La₇Ni₈HfO₁₆(O₂)₈ (space group P1)
functional: r2SCAN+U
theoretical band gap E_g: 0.5 eV

TiTa₃Si₂(110) surface (space group Cmmm)
functional: r²SCAN
E_surf: 2.6 J/m²